Simulation summary

formula, space group, functional, density [g/cm³], mean distance to the nearest neighbour [Å], lattice constant a [Å], lattice constant c [Å], mean distance from the Cs site to its 10 nearest neighbours [Å]
CsLiSn₄Cl₁₀, I422, DFT-r2SCAN, 3.518, 2.721, 7.955, 14.46, 3.541